Relaxed structures from a DFT study of the aqueous cleavage of the Si-Sn bond of SiF3-SnH3 (a cluster model of SiGeSn) by HF; 3 further explicit waters

They can include metastable forms and fragments. Learned potentials proposed many of the starting structures.

The products' complex (4 F, 10 H, 3 O, 1 Si and 1 Sn atoms, singlet), relaxed in B3LYP-D4 in a continuum of water:
19
pbc="F F F"
F -1.244 0.252 -0.241
Si -0.642 1.783 -0.486
F 0.257 3.184 -0.586
F -2.056 2.559 -0.108
Sn -0.416 -2.884 -0.856
F -0.936 1.744 -2.123
O 1.054 0.883 -0.813
O 0.628 -0.484 2.354
O -0.169 1.733 1.319
H -1.903 -2.53 -1.619
H 0.046 -4.499 -1.189
H 0.811 -1.842 -1.454
H 0.16 0.851 1.721
H -0.557 -2.685 0.84
H 0.996 -0.045 -1.117
H 0.284 -1.235 1.838
H 0.42 2.444 1.621
H 1.594 -0.572 2.304
H 1.674 1.345 -1.403
